Task: estimate the PBEsol on r2SCAN+rVV10 geometries result for Gd in place of Hf at the 180° domain wall on (100) in polar orthorhombic (Pca21) Hf0.5Zr0.5O2 (with the tetragonal pattern kept and the polar layers in register, cations ordered in planes that alternate along c, charge -1, defect at (0, 0, 0) of the non-polar parent's cell, one defect per 51 Å² of wall, wall moving with oxygen staying in its cation tetrahedron) (remark: not checked against measurements; depends on the cell's width).
Answer: domain-wall motion barrier without the defect, for the same wall area 0.294 eV

Q: What does B2GP-PLYP-D3(BJ)//ωB97X-D3(BJ) give for the gas-phase dissociative ionization e⁻ + CaMe2 → CaMe + CH3⁺ + 2 e⁻ (remark: not checked against measurements)?
A: The thermochemical threshold at 0 K is 11.79 eV.

Q: What does PBEsol ΔSCF on r2SCAN+rVV10 geometries give for a Zn atom (in CH3Zn; bonded to C, and to 2 Si and 2 Ni of the surface) of reacted ZnMe2 (split into CH3Zn (on Ni and Si) and CH3 (on Si)) on bare NiSi(010), in the setting Pnma, whose b is the shortest axis (coverage 0.89 per nm²) (remark: not checked against measurements; the thin slab distorts; the surface is metastable, as it has a lower form; other products may be lower)?
A: The core-level Zn 2p3/2 binding-energy shift (relative to Zn bonded to 2 C in gaseous ZnMe2, after adding the adsorbate-free surface's work function) is -2.64 eV.

Task: estimate the r2SCAN+rVV10 result for a short-circuited thin-film capacitor of (001)-oriented P4mm PbTiO3 contacted by the SrO planes of two SrVO3(001) electrodes (17 cation planes thick, ending in TiO2, cubic perovskite SrVO3 strained to fit the film, abrupt single-domain model, at the interface that the polarization points toward) (remark: not checked against measurements).
Answer: film–electrode spacing, measured from the outermost cations to the first electrode plane 1.91 Å, buckling Δz of the first electrode plane 0.14 Å, electrode Bader charge (half nearest the interface) 0.53 e/nm², average Bader charge of the film's outermost O atoms -1.30 e and height of the film's outermost O atom relative to its last cation plane -0.12 Å

Task: estimate the rev-vdW-DF2 result for the elementary step TiBr4* + AlCl3* → AlBrCl3* + TiBr3* on Al-terminated Al3Ti(110) (remark: this method puts whole depositions too far uphill; the program warned about an electronic state).
Answer: reaction energy for separately adsorbed reactants and products 0.95 eV

Task: estimate the DFT-r2SCAN result for Cl substituting for Si at the coincidence interface of Si-terminated NiSi2(111) with Ti-terminated TiN(111) (solute substitution for Si at a distance of 2.7 Å from the interface plane, one solute per 0.88 nm², 7:12 surface-cell coincidence, 10.9° rotation, strain on TiN -2.8% and -2.8%) (remark: not checked against measurements; an idealized interface, with no sites tried inside the TiN; the solute relaxes over 1 Å off that site).
Answer: impurity segregation energy with respect to a substitutional lattice site in bulk NiSi2 (negative if bound) -0.78 eV

Q: What does ωB97X-D3(BJ) give for the bimolecular gas-phase exchange RuCl2(CO)3 + Si2H6 → RuHCl(CO)3 + SiH3SiH2Cl?
A: The bond length r(Ru–Cl) (reactant 1, reacting bond) is 2.31 Å, the Mayer bond order of the reacting Ru-Cl bond in the first reactant is 0.95, the Hirshfeld charge of Ru in the first reactant is 0.39 e, the bond distance d(Si–H) (reactant 2, reacting bond) is 1.49 Å, the Mayer's bond order for the reacting silicon-hydrogen bond in the second-listed reactant is 0.95 and the Hirshfeld charge of the reacting Si atom in the second reactant is 0.2 e.

Task: estimate the transition-state theory with Eckart tunneling on ωB97M-V//ωB97X-D3(BJ) result for the gas-phase ligand exchange RuCl2(CO)3 + AlH3 → RuHCl(CO)3 + AlH2Cl (remark: not checked against measurements; in ωB97M-V at 300 °C it's limited by collisions, so only an upper bound; overstated, as the saddle lies below the reactants; the pair may be trapped as a complex).
Answer: log10(k∞/k_coll) at 100 °C 0.0, log10(k∞/k_coll) at 200 °C 0.0, log10(k∞/k_coll) at 300 °C 0.0 and log10(k∞/k_coll) at 400 °C 0.0

Task: estimate the HSE06 ΔSCF on r2SCAN+rVV10 geometries result for an N atom (in C6H23HfN6Ti; bonded to 2 C and Ti; one of 3 alike) of the adsorbed product of the step Hf-N-H* + Ti(NMe2)4 → Hf-N-Ti(NMe2)3* + HNMe2 (earlier: HfCl4 binds at N-H and loses Cl as HCl, then NH3 replaces the grafted group's Cl with NH2, releasing HCl (three times)) on β-Si3N4(0001) with 6.0 NH2 and 6.0 NH per nm² (coverage 0.67 per nm²) (remark: its lab check passed, but had no case like this; the product may have lower forms).
Answer: binding energy Eb of the nitrogen 1s level with respect to the vacuum level of the surface without adsorbates (calibrated to one measured line) 401.00 eV and N 1s relative binding energy (substrate line set to zero) 0.57 eV

Task: estimate the ωB97M-V//r2SCAN+rVV10 result for the reaction Ge-H* + SiH4 → Ge-SiH3* + H2 on hydrogen-passivated Si0.5Ge0.5(100)-(2×1) surface with a single H on every dimer atom (1.22 nm² of surface per supercell) (remark: r2SCAN+rVV10 missed its lab check on barriers; one random arrangement of the alloy).
Answer: activation barrier relative to the adsorbed state 2.35 eV and apparent barrier (transition state vs. separated reactants) 2.07 eV

Q: What does ωB97M-V//ωB97X-D3(BJ) give for the dissociation of gas-phase AlClBr⁺ into AlCl⁺ and Br (remark: not checked against measurements)?
A: The reaction energy for dissociation at 0 K is 3.78 eV.

Task: estimate the DFT-PBEsol result for rock salt ZnO with Mg on 4.17% of the cation sites (stress-free, one quasi-random Zn46Mg2O48 cell) (remark: the same calculation in r2SCAN+rVV10 missed its lab check).
Answer: energy relative to the wurtzite phase 205.5 meV per formula unit

Q: What does r2SCAN+rVV10 give for a full inhibitor layer of acetic acid (bound by AcOH + OH* → C2H3O2* + H2O) on amorphous HfO2 with 6.7 OH per nm² (1.19 nm² cell, 6.7 molecules per nm²) (remark: this method missed its lab check on layers' densities and losses; one patch of a glass that a learned potential made)?
A: The average reaction energy per molecule is -0.35 eV and the reaction energy for re-adsorption of the most weakly bound molecule is -0.05 eV.

Task: estimate the DFT-PBEsol result for Zn substituting for Ni at the Σ3 (112)[1-10] symmetric tilt grain boundary in CsCl-type NiAl (1.24 solute atoms per nm²) (remark: not checked against measurements).
Answer: ΔE_seg, most stable site, referenced to the like site in bulk NiAl (negative for binding) -0.33 eV

Q: What does r2SCAN+rVV10 give for CF2 adsorbed on bare α-quartz SiO2(0001), closed by siloxane bridges (coverage 0.70 per nm², intact)?
A: The distortion energy of the surface on adsorption is 0.00 eV, the ΔE_def of the adsorbate is 0.00 eV, the interaction energy of the deformed adsorbate and surface is -0.20 eV, the change in nonlocal dispersion energy on adsorption is -0.12 eV, the change in zero-point energy upon adsorption is 0.02 eV and the top harmonic vibrational wavenumber of the adsorbate is 1210 cm^-1.

Task: estimate the harmonic transition-state theory on r2SCAN+rVV10//rev-vdW-DF2 result for the Cl-transfer step from adsorbed BHCl2 to the Mo(111) surface, BHCl2* → BHCl* + Cl* (remark: the same calculation in rev-vdW-DF2 missed its lab check on barriers; a reactant or product has no intact minimum; further bonds break past the saddle).
Answer: log10 of the forward rate coefficient in s⁻¹ at 200 °C 11.9, log10 of the forward rate coefficient in s⁻¹ at 300 °C 12.1, log10 of the forward rate coefficient in s⁻¹ at 400 °C 12.2 and log10 γ at 300 °C, γ = reaction probability per gas-surface collision 0.0

Task: estimate the r2SCAN+rVV10 result for (0001)-oriented wurtzite ZnO between shorted (111)-oriented iridium electrodes (8 cation planes thick, fcc Ir strained to fit the film, abrupt single-domain model, at the interface that the polarization points toward) (remark: not checked against measurements).
Answer: film–electrode spacing, measured from the outermost cations to the first electrode plane 2.37 Å, buckling Δz of the first electrode plane 0.05 Å, electrode Bader charge (half nearest the interface) -2.01 e/nm², average Bader charge of the film's outermost O atoms -1.24 e and height of the film's outermost O atom relative to its last cation plane -0.71 Å

Q: What does r2SCAN+rVV10 give for the etch reaction 1/2 In2O3(s) + 3 HCl(g) + 2 PMe3(g) → InCl3(PMe3)2(g) + 1.5 H2O(g) of bulk In2O3 crystal (Ia-3)?
A: The overall reaction energy, normalized per atom removed is -2.72 eV.

Task: estimate the transition-state theory on r2SCAN+rVV10 result for the reaction [C5H6O2]H* + MoO2Cl2 → [C5H6O2]MoOCl2(OH)* at a full inhibitor layer of acetylacetone (enol) (bound by Hacac → C5H7O2* + ½ H2; 2.5 per nm²) on bare Ru(0001) (1.57 nm² cell, gas at 10 Pa) (remark: not checked against measurements; with estimated vibrations).
Answer: Arrhenius Ea of the reaction from the adsorbed state at 400 °C 0.01 eV, log10 of the first-order pre-exponential factor for reaction of the adsorbed species in s⁻¹ at 400 °C 13.2, common logarithm of the forward reaction rate coefficient (per second, from the adsorbed state) at 400 °C 13.1, log10 of the reverse rate constant in s⁻¹ at 400 °C 2.8 and log10 of forward reaction events per site per second at 400 °C, disregarding the reverse reaction 4.2

Task: estimate the ωB97M-V//r2SCAN+rVV10 result for SiH3(NiPr2) adsorbed on fluorinated α-Al2O3(0001), with 15.3 bridging F per nm² (coverage 0.73 per nm², intact) (remark: not checked against measurements).
Answer: adsorption energy, negative when adsorption is favourable -0.50 eV

Q: What does B2GP-PLYP-D3(BJ)//ωB97X-D3(BJ) give for gaseous GeF(OH)2 (name: fluorodihydroxogermanium) (remark: not checked against measurements)?
A: The ionisation energy (vertical) is 9.61 eV, the IE_ad is 8.38 eV, the vertical electron affinity is 1.93 eV, the AEA is 2.85 eV and the VDE of the anion is 3.67 eV.

Task: estimate the rev-vdW-DF2//r2SCAN+rVV10 result for the etch step (*Si)2(*SiF)SiF + ClF(g) → (*Si)(*SiF)SiF2 + *SiCl (ClF breaking the Si-Si back bond) on (100) silicon with a 2×1 dimer reconstruction and every dimer atom singly F-terminated (simulation box with 1.18 nm² in-plane area) (remark: not checked against measurements).
Answer: binding energy of the reactant to the surface (negative if bound) -0.26 eV and reaction energy from separated reactants to product -3.73 eV

Q: What does PBEsol ΔSCF on r2SCAN geometries give for a Hf atom (bonded to 4 O at 1.88 to 2.28 Å and 1 Ta at 3.08 Å; 3.0 Å into the monoclinic HfO2(001) from the electrode's outer plane) in a stack of metal-insulator-metal stack (monoclinic HfO2(001), TaC(001) electrodes) (remark: atoms' shifts narrowly missed their lab check; one small model of the interface; a final state screened by an electron from the metal, up to 1 eV under the poorly screened one; the oxide's binding energies are probably too high)?
A: The Fermi-referenced Hf 4f binding energy of the solid minus the vacuum-referenced value for HfF4 gas is -9.04 eV.

Task: estimate the PBE0-D3(BJ)/SMD//B3LYP-D4 with no outer waters result for the aqueous conversion of [Ce(C10H12N2O8)(H2O)2]⁻ (distorted dodecahedral, doublet, ligand bound by 2 amine N and 4 carboxyl O) to [Ce(C10H12N2O8)]⁻ (octahedral, doublet, ligand bound by 2 amine N and 4 carboxyl O) (balanced by liquid water; ligand, in any protonation state: ethylenediaminetetraacetate) (remark: not checked against measurements).
Answer: ΔG°(25 °C) 5.9 kJ/mol

Task: estimate the DFT-r2SCAN result for a complex of a Mg atom occupying a Zn lattice site and a Ga vacancy in GaInO4Zn (P2/m) (host with row-type Ga–Zn order, defect in charge state q = -3) (remark: such values missed their lab check).
Answer: initial-state shift in O 1s core-electron binding energy (ΔCEBE) from its perfect-crystal value, for a single atom 1.4 Å from the defect center -2.37 eV, initial-state shift in O 1s core-electron binding energy (ΔCEBE) from its perfect-crystal value, for a single atom 1.8 Å from the defect center -1.82 eV, initial-state O 1s ΔBE referenced to the defect-free host (1 atom, distance to defect center 2.8 Å, algebraic minimum over 2 nonequivalent sites at that distance) -2.10 eV, initial-state O 1s core-level binding energy shift relative to the pristine crystal for an atom 2.8 Å from the defect center (higher value of 2 inequivalent site types at that distance) -1.58 eV, initial-state O 1s ΔBE referenced to the defect-free host (1 atom, distance to defect center 2.9 Å, algebraic minimum over 2 nonequivalent sites at that distance) -2.12 eV and initial-state O 1s core-level binding energy shift relative to the pristine crystal for an atom 2.9 Å from the defect center (higher value of 2 inequivalent site types at that distance) -1.30 eV

Q: What does RPBE//rev-vdW-DF2 give for the reaction PF2O* → PFO* + F* on Rh(111)?
A: The barrier height from the adsorbed reactant to the transition state is 1.27 eV.

Task: estimate the r2SCAN with a full core hole result for an O atom (neighbours Zn at 2.03 Å (which has 4 O), Zn at 2.03 Å (4 O), In at 2.13 Å (6 O), In at 2.25 Å (6 O)) in non-crystalline In–Ga–Zn oxide with [In]:[Ga]:[Zn] = 2:1:1 (defect-free quenched configuration #4, spectral broadening 1 eV, measured ZnO peak used as the energy calibration standard) (remark: not checked against measurements; a learned potential made the glass).
Answer: oxygen K-edge photoabsorption cross section at peak 1 of 4 0.95 Mb, cross section at the 2nd of 4 maxima in the O K-edge NEXAFS 0.96 Mb, maximum cross-section of the 3rd of 4 peaks in the O K-edge absorption spectrum 0.95 Mb and absolute height of the 4th of 4 oxygen K-edge XAS peaks 0.37 Mb

Task: estimate the HSE06 ΔSCF result for an In atom (bonded to 5 O at 2.06 to 2.31 Å and 1 F at 2.27 Å; bonded to the added F; 6.6 Å into the amorphous In3GaZn2O8 from the interface) at an O vacancy with added 2 F (charge 0; 6.6 Å into the amorphous In3GaZn2O8 from the interface) in a stack of amorphous Al2O3 on amorphous In3GaZn2O8 (remark: atoms' shifts narrowly missed their lab check; one small model of the interface; includes a wider rearrangement of the stack).
Answer: In 3d chemical shift from the average binding energy in the bulk-like region of the amorphous In3GaZn2O8 in the absence of the defect 0.04 eV

Q: What does r2SCAN+rVV10 + transition-state theory with a kT/h prefactor give for a threefold-coordinated Si atom with one dangling bond and three N neighbours, near the interface between Si3N4 and the polar faces of Al0.25Ga0.75N (1.0 Å into the amorphous Si3N4 from interface 2, the N face, (000-1), of Al0.25Ga0.75N against Si3N4, total charge 0, reaction: Si• + H2 → Si-H + H) (remark: one path at one site in one model; not checked against measurements)?
A: The log10 of the ZPE-corrected forward rate constant in s⁻¹ at 125 °C is 7.6 and the log10 of the ZPE-corrected forward rate constant in s⁻¹ at 400 °C is 10.0.

Task: estimate the r2SCAN+rVV10 result for the reaction MoO2Cl2 → MoO2Cl* + Cl* at a full inhibitor layer of butanethiol (bound by BuSH → C4H9S* + ½ H2; 6.1 per nm²), less one molecule per cell, on clean (111) surface of copper (1.48 nm² of surface per supercell) (remark: not checked against measurements; the inhibitors move aside, over an unknown barrier).
Answer: reaction energy from the separated reactants to the adsorbed products -1.25 eV

Q: What does RPBE ΔSCF on r2SCAN+rVV10 geometries give for a surface Ti atom (bonded to 5 N, and to C of the adsorbate; level with the adsorbate-free surface's top heavy atom) beside reacted hexafluorobutadiene (split into C4F5 (on Ti) and F (on Ti)) on bare TiN(100) (coverage 0.86 per nm²) (remark: its lab check passed, but had no case like this; other products may be lower)?
A: The Ti 2p3/2 relative binding energy (substrate line set to zero) is 0.15 eV.

Task: estimate the transition-state theory on ωB97M(2)//PBE0-D3(BJ) result for the gas-phase reaction Sb(NiPr2)3 → SbH(NiPr2)2 + iPrN=CMe2 (remark: not checked against measurements).
Answer: log10 of the high-pressure-limit rate constant in s⁻¹ at 200 °C -11.7, log10 of the high-pressure-limit rate constant in s⁻¹ at 300 °C -7.2 and log10 of the high-pressure-limit rate constant in s⁻¹ at 400 °C -4.1